Computed values

According to transition-state theory on PBEsol with r2SCAN+rVV10's prefactor, one Cu atom adsorbed on Mo(110) containing 25 at.% Cu in the topmost layer (remark: not checked against measurements; the added element's arrangement is assumed) has a rate per path of hopping in the easiest direction (25 °C) of 240000 s⁻¹, a rate per path of hopping in the easiest direction (100 °C) of 6.2e+06 s⁻¹, a rate per path of hopping in the easiest direction (250 °C) of 2.6e+08 s⁻¹ and a rate per path of hopping in the easiest direction (400 °C) of 2e+09 s⁻¹.
According to DFT (PBEsol), the band of the bend of H bonded to two Si (the lower in wavenumber of 2 such; one mode per cell) at the reacting site after the step H* + H* → H2(g) (with both atoms from the first of two neighbouring top atoms that aren't dimerised (SiH-H and SiH-H); each site atom also has an outer H) on H-passivated Si(001)-2×1 (2.4 nm² supercell) (remark: not checked against measurements; the product may have lower forms; rough, from few k-points) has an infrared intensity (per cell, summed over both in-plane directions) of 68 km/mol.